rev-vdW-DF2//r2SCAN+rVV10 predicts that HfCl4 adsorbed on a full inhibitor layer of diethyl sulfide (bound by Et2S → C4H9S* + ½ H2; 2.7 per nm²) on bare Cu(111) (1.48 nm² cell) (remark: not checked against measurements; the inhibitors move aside, over an unknown barrier) has a molecular adsorption energy (negative if bound) of -0.70 eV. r2SCAN+rVV10 predicts that a 6-atom Rh cluster on bare GaN(10-10) (unreacted with the surface) (remark: this method missed its lab check; a larger cell may hold a lower, longer shape; the flat form isn't level) has an energy of the heaped or upright form less the flat-lying form of 0.30 eV. r2SCAN+rVV10//rev-vdW-DF2 predicts that the elementary step IrCl(CO)3* + Al* → Ir(CO)3* + AlCl* on Ir(111) (remark: the same calculation in rev-vdW-DF2 missed its lab check) has an Ea relative to separately adsorbed reactants of 0.22 eV. PBEsol on HSE06 geometries gives Ge on Hf's site in HfSiO4 [I41/amd] (charge -1, spin 1/2, about C2v symmetry, nucleus: O with 1 Si at 1.63 Å, 1 Ge at 2.07 Å and 1 Hf at 2.23 Å, 2.07 Å from the atom with the most spin, mean of 2 alike) (remark: this charge is never the stable one; the sign means little, as η is near 1) an e²qQ/h for ¹⁷O of 3.84 MHz. HSE06-D3(BJ)//r2SCAN+rVV10 predicts that the reaction ZrCl4 → ZrCl3* + Cl* (dissociative adsorption) on bare monoclinic HfO2(-111) (1.31 nm² cell) (remark: not checked against measurements) has an E_ads before reaction (negative = bound) of -3.76 eV and an E(product) − E(separated reactants) of -3.46 eV. DFT (PBEsol) gives the C49 ZrSi2(001) / 7.3 F atoms per nm² / C49 ZrSi2(001) junction (listed from the bottom up, close-packed rows parallel) (remark: the same calculation in r2SCAN missed its lab check; an idealized interface; the parted faces rebuild; a lower structure may exist) an interface-stack work of separation, weakest plane of 1.10 J m⁻². scalar-relativistic CCSD(T) predicts that a two-atom system of uncharged B and Sb in free space (lowest-energy electronic solution found, head-on encounter, energy as ECM) (remark: not checked against measurements) has a distance of closest approach r0 at E = 1 eV of 1.582 angstrom, a distance of closest approach r0 at E = 3 eV of 1.500 angstrom, a distance of closest approach r0 at E = 10 eV of 1.332 angstrom, a distance of closest approach r0 at E = 30 eV of 1.108 angstrom, a distance of closest approach r0 at E = 100 eV of 0.834 angstrom and a distance of closest approach r0 at E = 300 eV of 0.616 angstrom. DFT-LDA gives polar orthorhombic (Pca21) HfO2 with 6.25% Si on the cation sites, the dopants filling adjacent cation planes in turn, normal to the b axis (at zero stress, Hf30Si2O64 supercell without domain walls, tensor axes: 1 long axis, 3 along P (P = 0 in fluorite)) (remark: not checked against measurements; linear only in small strains) an e33 of -1.84 C/m², an e31 of -1.81 C/m², an e32 of -1.45 C/m², an e15 of -0.36 C/m² and an e24 of 0.75 C/m². LAK on r2SCAN geometries gives a Zn atom (bonded to 4 O; 2.42 Å from the defect) at interstitial H (charge +1; as a hydroxyl; nearest metals Zn at 2.3 Å, Zn at 2.4 Å, Zn at 2.5 Å, Zn at 2.6 Å and In at 2.7 Å) in non-crystalline In–Ga–Zn oxide with [In]:[Ga]:[Zn] = 1:1:4 (remark: such values missed their lab check; a learned potential made the glass) an electric quadrupole interaction constant C_Q(⁶⁷Zn) of 11.9 MHz. rev-vdW-DF2 with HSE06 band edges predicts that an In_{Al} center in wurtzite aluminum nitride (chemical potentials referenced to the elemental phases) (remark: not checked against measurements) has a defect formation energy with EF halfway between the VBM and CBM of 3.85 eV and a most stable charge state with the Fermi level at midgap of 0.00 e. ωB97M-V/C-PCM//B3LYP-D4 predicts that the aqueous cleavage of the Ge-H bond of GeH(GeH3)2-H (a cluster model of germanium) by HF2⁻ (1 further explicit water, etchant at 1 mol/L, direct path with no adduct) (remark: this method missed its lab check; with so few waters the separated reactants lie too high, so the etchant seems too reactive; ωB97M-V's barriers for Ge and SiGe are far above those from measured etch rates) has a ΔG‡ at 25 °C (maximum rise in G from the reactants or any prior minimum) of 140.4 kJ mol⁻¹ and a log₁₀(k_TST/s⁻¹) per bond (25 °C, [etchant] = 1 M) of -11.8. B3LYP-D4/C-PCM with 12 explicit outer waters predicts that aqueous [Nb(C6H6O7)(OH)3] (octahedral, singlet, ligand bound by 1 alcohol O and 2 carboxyl O, protonated at carboxyl O ×2; ligand, in any protonation state: citrate) has a mean bond length from Nb to the ligand's alcohol O of 1.980 Å, a Nb–O(ligand carboxyl) bond distance (mean) of 2.223 angstrom, a mean Nb–OH bond distance of 1.893 angstrom, a number of hydrogen bonds donated to outer-sphere water molecules of 4 and a number of solute–outer water hydrogen bonds with the solute as acceptor of 6. PBE0-D3(BJ)//ωB97X-D3(BJ) predicts that the reaction SiHFClI(g) + e⁻ → SiHClI(g) + F⁻(g) (remark: not checked against measurements) has a thermochemical threshold at 0 K of 2.98 eV. r2SCAN+rVV10//rev-vdW-DF2 predicts that *SiH2F2 → *SiHF2 + *H over Mo(111) (remark: the same calculation in rev-vdW-DF2 missed its lab check; it probably has a faster way to split) has an intrinsic activation energy of the surface step, from the adsorbed reactant of 0.08 eV and an Ea,app (from the gas-phase reactant) of -1.65 eV. rev-vdW-DF2 gives an ordered monolayer of the sulfonic acid C6H6O3S (R-SO3H → RSO3* + H*, R = phenyl, H* on a surface anion) on bare anatase TiO2(101) (3.45 molecules per nm², 2 per cell) (remark: this kind of calculation missed its lab check; such changes were mostly too negative) a work function shift ΔΦ on coating (vacuum-level step, excluding band bending) of -1.16 eV. r2SCAN with half a core hole predicts that an O atom (of a hydroxyl; neighbours Ga at 1.88 Å (which has 4 O), Zn at 2.04 Å (4 O); H at 0.981 Å; 0.98 Å from the defect) at interstitial H (charge +1; as a hydroxyl; nearest metals Ga at 2.3 Å, Zn at 2.4 Å, Ga at 2.7 Å, Zn at 2.9 Å and Ga at 3.6 Å) in non-crystalline In–Ga–Zn oxide with [In]:[Ga]:[Zn] = 1:1:2 (spectral broadening 1 eV, measured ZnO peak used as the energy calibration standard) (remark: such values missed their lab check; a learned potential made the glass) has an O K-edge onset energy (σ = 0.25 Mb) of 534.08 eV, an intensity-weighted mean energy of the O K-edge absorption (528–548 eV) of 540.09 eV, a location of the 1st of 2 maxima in the O K-edge absorption cross-section of 539.9 eV and a position of the 2nd of 2 oxygen K-edge absorption peaks of 546.9 eV. detailed balance with unit sticking on rev-vdW-DF2 gives Ru(0001) with adsorbed CO2 (remark: this method missed its lab check on binding energies) a desorption rate constant at 200 °C, log10(k/s⁻¹) of 10.9, a desorption rate constant at 300 °C, log10(k/s⁻¹) of 11.8 and a desorption rate constant at 400 °C, log10(k/s⁻¹) of 12.4. rev-vdW-DF2//r2SCAN+rVV10 gives Te(iPr)2 adsorbed on hydroxylated α-Al2O3(0001), with 15.3 bridging OH per nm² (undissociated, 0.73 molecules/nm²) (remark: not checked against measurements) an E_ads (negative for stable adsorption) of -0.68 eV. harmonic transition-state theory on RPBE//rev-vdW-DF2 gives the surface step NiCl2* + Si* → NiCl* + SiCl* on δ-Ni2Si(100) terminated by Ni, with Miller indices referred to axes b < a < c (remark: the surface itself rearranges; the saddle is only one stage's, and another may be higher; DFT didn't follow the whole path) a log10 of the forward rate constant in s⁻¹ at 200 °C, per site at unit coverages of 9.3, a log10 of the forward rate constant in s⁻¹ at 300 °C, per site at unit coverages of 9.9 and a log10 of the forward rate constant in s⁻¹ at 400 °C, per site at unit coverages of 10.3. optB88-vdW//rev-vdW-DF2 predicts that the reaction cyclo[CH2CH2CH2CHCH]* → cyclo[CH2CH2CHCHCH]* + H* on Ru/Si-terminated CsCl-type RuSi(110) (remark: not checked against measurements) has a ΔE_rxn (species adsorbed separately) of 0.46 eV. B2GP-PLYP-D3(BJ)//ωB97X-D3(BJ) predicts that gaseous CH2(SiH3)2 (name: 1,3-disilapropane) has a vertical ionization energy of 10.95 eV and an IP_ad of 9.91 eV. B2GP-PLYP-D3(BJ)//ωB97X-D3(BJ) gives the gas-phase dissociation ZnMe(OH) → ZnMe + OH (remark: not checked against measurements) an energy required to break the bond at T = 0 K of 4.36 eV. r2SCAN + Boltzmann transport with a constant mean free path predicts that Pb2Pd [I4/mcm] (geometry optimized at the r²SCAN level) (remark: this method missed its lab check; the bands' parts of the mean Hall coefficient nearly cancel, so unequal scattering could change even its sign) has an effective carrier density derived from the magnitude of the averaged Hall coefficient at 295 K of 4.54 ×10²² cm⁻³ and a Hall mobility μH at 295 K per nanometer of mean free path of 1.12 cm²/Vs. r2SCAN meta-GGA gives polar Pca2₁ ZrO2 containing Y on 6.25% of cation sites together with compensating O-site vacancies on 1.56% of O sites ((001) layer, +1% biaxial strain, one quasi-random Zr30Y2O63 structure, lowest polarization-inversion path found with no constraint on the path, 32 formula units) (remark: not checked against measurements) a switching barrier Eb of 15.2 meV per formula unit. ωB97M-V//ωB97X-D3(BJ) gives the gas-phase dissociation VO2Cl⁺ → VO2⁺ + Cl (remark: not checked against measurements; the double hybrid and the other functionals disagree) an energy change on dissociation at 0 K of 1.68 eV. HSE06 on r2SCAN geometries gives an O atom (bonded to 1 In, 1 Ga and 1 Zn; 3.83 Å from the defect) at interstitial H (charge +1; as a hydroxyl; nearest metals Zn at 2.5 Å, Zn at 2.6 Å, In at 2.7 Å, Zn at 2.9 Å and Zn at 3.0 Å) in amorphous InGaZnO4 generated with a cooling rate of 3 K/ps (remark: such values missed their lab check; a learned potential made the glass) a C_Q (e²qQ/h) of ¹⁷O of 3.86 MHz. HSE06 hybrid DFT predicts that a near-interface H_i at the GaN(0001)/Al2O3 interface (interface 2: Al2O3 on the (000-1) N-terminated face of GaN, site 5.1 Å into the GaN, bonded to 1 N at q = +1, to 3 Ga at q = -1) (remark: one site in one model; this method missed its lab check; includes rebonding) has a ΔQ between the relaxed geometries of charge states +1 and -1 of 9.5 amu^½ Å. harmonic transition-state theory on r2SCAN+rVV10//rev-vdW-DF2 gives the reaction cyclo[C(CH2CH3)(Si)CHCHCHCH]* → (EtCp)* + Si* on Ni/Si-terminated NiSi(111) (remark: the same calculation in rev-vdW-DF2 missed its lab check on barriers) a log10 of the rate constant of the forward reaction in s⁻¹ at 200 °C of 9.8, a log10 of the rate constant of the forward reaction in s⁻¹ at 300 °C of 10.5, a log10 of the rate constant of the forward reaction in s⁻¹ at 400 °C of 11.0 and a log10 of the reverse rate coefficient in s⁻¹ per surface site at 300 °C, for unit coverages of the reacting species of 2.4. transition-state theory on RPBE//r2SCAN+rVV10 gives the reaction PH3(g) → PH2* + H* (dissociative adsorption; PH2 goes to the Si atom and H to the Ge atom) at two bonded surface atoms (bare Si and bare Ge) on Si(110) surface with its remaining dangling bonds terminated by H (1.25 nm² supercell) (remark: r2SCAN+rVV10 missed its lab check on barriers) a log₁₀ of the first-order rate constant for reaction from the adsorbed state, in s⁻¹, at 800 °C of 9.8. DFT (PBEsol) predicts that Ti self-diffusion along the (10-11)[1-210] symmetric tilt grain boundary in hcp Ti (remark: the same calculation in r2SCAN missed its lab check; not relaxed in its magnetic state) has an E_f(V_Ti) of 1.30 eV. r2SCAN meta-GGA predicts that a free-standing 0.59 nm diameter [100] nanowire of TiSi [Pnma] (12 atoms per repeat, as Ti6Si6, 300 K, current along the wire) (remark: not checked against measurements; partly reconstructed from the ideal cut; magnetic here, unlike the bulk, perhaps spuriously) has a ballistic quantum conductance at ΔEF = -0.2 eV of 0.625 G₀, a ballistic quantum conductance at ΔEF = -0.1 eV of 0.0611 G₀, a ballistic quantum conductance at ΔEF = +0.1 eV of 0.0330 G₀ and a ballistic quantum conductance at ΔEF = +0.2 eV of 0.563 G₀. r2SCAN+rVV10//rev-vdW-DF2 predicts that CH2 adsorbed on the Si-terminated Mo5Si3(110) surface (remark: the same calculation in rev-vdW-DF2 missed its lab check) has an energy of formation from CH4(g) and H2(g) of 0.61 eV.